Formula; Space group; System; Method; Remark; Result
MgPd3O6; Cmmm; neutral vacant oxygen site (3-fold site), 40-atom cell, from the pure elements; MACE-MPA-0 (machine-learned potential); -; formation energy E_f 1.85 eV
TiCu3; P63/mmc; -; PET-OMAD-S (machine-learned potential); -; "second-order elastic constant C44 60.82 GPa; polycrystalline Poisson's ratio ν (Hill average) 0.364; polycrystalline longitudinal elastic wave velocity vl 5.070 km/s; polycrystalline shear wave velocity 2.343 km/s; Debye temperature from elastic constants 337.6 K"
ordered GaSe0.75S0.25; P-6m2; cadmium-for-gallium substitution (site 2 of 4), 3.12% Cd; rVV10; doubtful; "cell spin magnetic moment 0.117 μB; highest spin magnetic moment among all atomic sites 0.012 μB"
Hf2TaSe6; C2/m; sheet, 1 layer; r2SCAN+SOC; doubtful: it includes the strain energy of another functional's geometry; formation energy from the elements -1.29 eV/atom
ThBrCl; P21/m; selenium-for-bromine substitution, 1 in 8; HSE06+D3(BJ); -; energy of substitution 0.76 eV
tetragonal BaTiO3; -; magnesium-for-titanium substitution, 25% Mg; TPSS; -; "cell spin magnetic moment 2 μB; highest spin magnetic moment among all atomic sites 0.172 μB"
AgIn5S4Se4; P-42m; arsenic-for-selenium substitution, 1 in 8; SevenNet-l3i5 (machine-learned potential); -; energy of substitution 1.24 eV
BaNiSe2O8; R-3; neutral O vacancy (4-fold site), 36-atom cell; PBEsol+DMFT; -; "largest paramagnetic-state d-shell local moment at long times 1.886 μB; largest unscreened (instantaneous) d-shell local moment 1.918 μB"
HfZr2S6; R-3; niobium-for-hafnium substitution, 1 in 4; r2SCAN+rVV10; doubtful; energy of substitution 2.42 eV
CoPS (010) surface; P21/c; 13.4 Å film; DFT-LDA; -; work function 5.19 eV
SrZrSe3; Pnma; -; vdW-DF-cx; -; theoretical Eg (direct) 0.170 eV
CsK3NiO4; Cm; -; PET-OMat-S (machine-learned potential); -; "polycrystalline shear wave velocity 1.596 km/s; Debye temperature from elastic constants 193.1 K"
Nb4Co3Ni3Al2; Pm; -; MACE-MPA-0 (machine-learned potential); -; "GH 73.44 GPa; E_Hill 194.9 GPa; frequency of the highest optical mode at Γ in the computed cell 404.2 cm⁻¹; polycrystalline Poisson's ratio ν (Hill average) 0.327; polycrystalline longitudinal elastic wave velocity vl 5.954 km/s; polycrystalline shear wave velocity 3.018 km/s"
WCrMn4; F-43m; neutral antisite chromium on the tungsten sublattice, 24-atom cell, from the pure elements; r²SCAN; doubtful: the cells may differ in a second way, such as a distortion that only some of them made, so their differences needn't come from the stated change; formation energy E_f 0.90 eV
Hf6Ir5Rh; P-1; neutral Hf interstitial, 24-atom cell; rev-vdW-DF2; -; electronic DOS in a window of about ±0.4 eV centered on the Fermi energy 0.519 states/eV per atom
Ca2Ir2InSn3; Cm; neutral native tin interstitial, 32-atom cell; HSE12; -; electronic DOS in a window of about ±0.4 eV centered on the Fermi energy 0.261 states/eV per atom